EAM (force field) run on Ni₅CuAl₆ (#65) finished: K_0 = 79 GPa